Calculated properties

LaRhGa3 (100) surface in No. 107, 8.6 Å thick / r2SCAN / DOS within ~0.2 eV of EF 0.550 states/eV per atom
Cr5Co (100) surface in No. 65, 7.9 Å thick / PBEsol (remark: doubtful) / DOS within ~0.2 eV of EF 1.154 states/eV per atom / spin polarisation in the vicinity of the Fermi level 13.59 % / largest single-site spin moment (m_max) 1.613 μB
CaPd4Ga2Al (10-10) surface in No. 166, 6.2 Å thick / r2SCAN / DOS within ~0.2 eV of EF 0.487 states/eV per atom
TaNiTe2 in Pmna, sheet, 1 layer / r²SCAN+rVV10 / DOS within ~0.2 eV of EF 0.505 states/eV per atom
YSi2, (10-11) film, about 8 Å thick, with Sn for the outermost Si / r2SCAN / DOS within ~0.2 eV of EF 0.466 states/eV per atom
SrCuRhSb2 (100) surface in No. 129, 6.8 Å thick / PBEsol / DOS within ~0.2 eV of EF 0.532 states/eV per atom
CaHgSn, (10-10) film, about 8 Å thick / HSE06 / DOS within ~0.2 eV of EF 0.502 states/eV per atom
Mn3Sn, (10-10) surface slab, thickness ≈ 9 Å, Ge substituted for the outermost Sn / HSEsol / DOS within ~0.2 eV of EF 0.353 states/eV per atom / spin polarisation in the vicinity of the Fermi level -27.25 % / largest single-site spin moment (m_max) 3.818 μB
Ti2W (110) surface in No. 139, 13.5 Å thick / r2SCAN / DOS within ~0.2 eV of EF 1.464 states/eV per atom
Y2ZrAs3 (110) surface in No. 139, 11.2 Å thick / HSE06 / DOS within ~0.2 eV of EF 0.242 states/eV per atom
IrBi2 in No. 12 / MGGAC / DOS within ~0.2 eV of EF 0.474 states/eV per atom
Pt3Ag5 (110) surface in No. 123, 5.9 Å thick / HSE06 / DOS within ~0.2 eV of EF 0.472 states/eV per atom